Simulation summary

compound, symmetry, theory, lowest zone-center optical phonon frequency (negative if imaginary) [cm^-1], mean high-frequency relative permittivity, long-wavelength refractive index n∞ averaged over polarisation directions, birefringence (ne − no)
RbNaCdSnCl6, R3, PBEsol, 15.85, 3.748, 1.936, -0.050
Be1 Mg2 Se4 Zn1, I-42m, PBEsol, 76.61, 5.760, 2.400, -0.046